r2SCAN+rVV10 predicts that monoclinic In₅MgTe₈ in No. 5 has a stiffness coefficient c13 of 12.6 GPa. r2SCAN with HSE06 band edges predicts that tungsten on the niobium site in monoclinic CuNbO₃ in No. 14 (remark: further charges may be stable) has a (+/0) defect level above the top of the valence band of 1.75 eV and a (+/0) defect level below the bottom of the conduction band of 0.07 eV. r²SCAN predicts that tetragonal Co₄Ga₅Pt in No. 123 has an EFG V_zz (Pt) of 1.98 ×10²¹ V/m² and an asymmetry parameter η of the Pt EFG tensor of 0.00. r2SCAN + SOC predicts that MnGe6Se8 in R-3 has an anisotropy constant K of 0.052 MJ/m³ and a magnetocrystalline anisotropy energy of 0.12 meV per magnetic atom. r²SCAN predicts that the 193Ir Mössbauer spectrum of Ir2Sn3 in P63/mmc has a quadrupolar splitting for Ir of -3.36 mm/s, an EFG V_zz (Ir) of -21.8 ×10²¹ V/m² and an asymmetry parameter η of the Ir EFG tensor of 0.00. G0W0@HSE06 predicts that orthorhombic CsLu₇S₁₁ in No. 64 (r2SCAN+rVV10 optimized structure) has a calculated band gap E_g of 3.68 eV. r2SCAN+U predicts that Eu2BrClF2 in P4mm has a Curie-Weiss temperature θ_CW of 1.1 K. r2SCAN + SOC gives electrons in rhombohedral Br₆CdK₄ in No. 167 a Seebeck coefficient α for a doping density of 1e+21/cm³ at 600 K of -12 uV/K.